When ThRh2B2C [I4/mmm] is calculated with r2SCAN, the lightness (L*) is 76, the CIE a* is 0.00, the CIELAB yellow-blue coordinate b* is -1 and the C* (CIELAB color) is 1. We ran r2SCAN+rVV10 on orthorhombic InCaBaN [Cmcm] and found that its lightness (L*) is 69, its CIE a* is -7, its CIELAB yellow-blue coordinate b* is 3 and its C* (CIELAB color) is 7. When tetragonal SnAl4Au3La2 [P-4m2] is calculated with r2SCAN, the lightness (L*) is 78, the CIE a* is 0.00, the CIELAB yellow-blue coordinate b* is 0.00 and the C* (CIELAB color) is 0.00. We ran r2SCAN on orthorhombic InZn3Ca [Cmme] and found that its lightness (L*) is 82, its CIE a* is -3, its CIELAB yellow-blue coordinate b* is 8 and its C* (CIELAB color) is 8. We ran r2SCAN on MgAg5Ga6 [C2/m] and found that its lightness (L*) is 88, its CIE a* is 2, its CIELAB yellow-blue coordinate b* is 0.00 and its C* (CIELAB color) is 2. We ran r2SCAN+rVV10 on orthorhombic BiGaMg [Pnma] and found that its lightness (L*) is 84, its CIE a* is 1, its CIELAB yellow-blue coordinate b* is 4 and its C* (CIELAB color) is 4. When tetragonal Ga4ZnPd3Sr2 [P-4m2] is calculated with r2SCAN, the lightness (L*) is 86, the CIE a* is -5, the CIELAB yellow-blue coordinate b* is 6 and the C* (CIELAB color) is 8. We ran r2SCAN+U on trigonal Fe2YSr3O9 [P-3m1] and found that its lightness (L*) is 46, its CIE a* is 5, its CIELAB yellow-blue coordinate b* is -12 and its C* (CIELAB color) is 13. We ran r2SCAN on Hf2AlC [R-3m] and found that its lightness (L*) is 75, its CIE a* is 0.00, its CIELAB yellow-blue coordinate b* is 2 and its C* (CIELAB color) is 2. When Sr5SnGe2 [I4/mcm] is calculated with r2SCAN, the lightness (L*) is 74, the CIE a* is -2, the CIELAB yellow-blue coordinate b* is -4 and the C* (CIELAB color) is 5. When tetragonal Al8Mn4Hf [I4/mmm] is calculated with r2SCAN, the lightness (L*) is 75, the CIE a* is 3, the CIELAB yellow-blue coordinate b* is 2 and the C* (CIELAB color) is 3. When CeIn2 [Imma] is calculated with r2SCAN, the lightness (L*) is 78, the CIE a* is -1, the CIELAB yellow-blue coordinate b* is 0.00 and the C* (CIELAB color) is 2. We ran r2SCAN on orthorhombic OsErB2 [Pnma] and found that its lightness (L*) is 74, its CIE a* is 0.00, its CIELAB yellow-blue coordinate b* is 2 and its C* (CIELAB color) is 2. We ran r2SCAN on Ni3Zn2P [R-3m] and found that its lightness (L*) is 79, its CIE a* is 2, its CIELAB yellow-blue coordinate b* is 8 and its C* (CIELAB color) is 8. We ran r2SCAN on cubic Sn7Mn8La21C12 [Fm-3m] and found that its lightness (L*) is 72, its CIE a* is 3, its CIELAB yellow-blue coordinate b* is 3 and its C* (CIELAB color) is 4. When triclinic Ta6S [P-1] is calculated with r2SCAN, the lightness (L*) is 80, the CIE a* is 0.00, the CIELAB yellow-blue coordinate b* is 2 and the C* (CIELAB color) is 2. We ran r2SCAN on rhombohedral PtMg4Si2 [R-3m] and found that its lightness (L*) is 69, its CIE a* is -2, its CIELAB yellow-blue coordinate b* is -6 and its C* (CIELAB color) is 7. When tetragonal IrFe3 [P4/mmm] is calculated with r2SCAN, the lightness (L*) is 79, the CIE a* is 0.00, the CIELAB yellow-blue coordinate b* is 2 and the C* (CIELAB color) is 2. We ran r2SCAN on tetragonal CuPtYSi2 [I-4m2] and found that its lightness (L*) is 72, its CIE a* is 2, its CIELAB yellow-blue coordinate b* is 2 and its C* (CIELAB color) is 3. When orthorhombic Ir3B2 [Fdd2] is calculated with r2SCAN, the lightness (L*) is 77, the CIE a* is 1, the CIELAB yellow-blue coordinate b* is 4 and the C* (CIELAB color) is 4. When MgRhZn4 [Pmma] is calculated with r2SCAN, the lightness (L*) is 80, the CIE a* is 2, the CIELAB yellow-blue coordinate b* is 1 and the C* (CIELAB color) is 2. When tetragonal NiVZr2 [P4/mmm] is calculated with r2SCAN, the lightness (L*) is 79, the CIE a* is 1, the CIELAB yellow-blue coordinate b* is 9 and the C* (CIELAB color) is 9. We ran r2SCAN on tetragonal Zn5Zr4Sc [P4/mmm] and found that its lightness (L*) is 79, its CIE a* is -2, its CIELAB yellow-blue coordinate b* is 4 and its C* (CIELAB color) is 4. We ran r2SCAN on monoclinic ZrSc3O6 [P21/m] and found that its lightness (L*) is 47, its CIE a* is -3, its CIELAB yellow-blue coordinate b* is 18 and its C* (CIELAB color) is 19.